{"formula": "amorphous InGaZnO4 of low density (5.53 g/cm³)", "case": "O atom (bonded to 1 Ga and 2 Zn; 2.84 Å from the defect) at interstitial H (charge -1; as H on metal; nearest metals Ga at 1.6 Å, Zn at 1.7 Å, Ga at 3.1 Å, Ga at 3.1 Å and Ga at 3.1 Å)", "xc": "LAK on r2SCAN geometries", "remark": "such values missed their lab check; a learned potential made the glass; usually not the lowest form at this charge", "quadrupole coupling C_Q of ¹⁷O [MHz]": 4.28}